When ScB2C (Pmma, #51) is calculated with PET-OMat-S (machine-learned potential), the V/N is 9.8 A^3/atom. When CuGeP2 (I-42d) is calculated with r2SCAN, the mean density of states in a window of roughly ±0.2 eV centred on EF is 0.491 states/eV per atom. We ran LDA on Cs2MnBr4 (I4/mmm, #139) (remark: not the ground state; doubtful: it includes the strain energy of another functional's geometry) and found that its E_f is -1.52 eV per atom. When MnRu4Pb3 (I4/mmm, #139) is calculated with MACE-MPA-0 (machine-learned potential), the θD^el is 269.1 K.